| formula | symmetry | method | remark | net spin moment [μB per atom] |
|---|---|---|---|---|
| NbWS5 | P-1, No. 2 | r2SCAN+rVV10 | - | 0.0 |
| InGaS | P3m1, No. 156 | r2SCAN+rVV10 | - | 0.0 |
| W2MoO7 | P1, No. 1 | r2SCAN+U+rVV10 | - | 0.2 |
| Sc4As2S3 | I4/mmm | r2SCAN+rVV10 | - | 0.0 |
| BiIr2O7 | Pbcn, No. 60 | r2SCAN+rVV10 | - | 0.0 |
| Cs10Nb2Pb5Sn4S8 | Cm, No. 8 | r2SCAN+rVV10 | - | 0.0 |
| PdGeSb2S6 | R-3m, No. 166 | r2SCAN+rVV10 | - | 0.0 |
| Sb(SO4)F3 | P212121, No. 19 | r2SCAN+rVV10 | - | 0.0 |
| MgGa2SiO6 | P21/c, No. 14 | r2SCAN meta-GGA | - | 0.0 |
| Y2NbS5 | P-3, No. 147 | r2SCAN+rVV10 | - | 0.0 |
| B3P2S | R-3m, No. 166 | r2SCAN+rVV10 | - | 0.0 |
| Zn2GeO3 | C2/c, No. 15 | r2SCAN meta-GGA | - | 0.0 |
| Co3Ni3Cu | P2/m | r2SCAN meta-GGA | the magnetic order is undecided | 1.1 |
| Mn6CuGaN2 | Amm2, No. 38 | r2SCAN meta-GGA | the magnetic order is undecided | 0.7 |
| FeGa2Ge | P21/c, No. 14 | r2SCAN meta-GGA | - | 0.0 |
| InTiWN2 | P4mm, No. 99 | r2SCAN meta-GGA | - | 0.0 |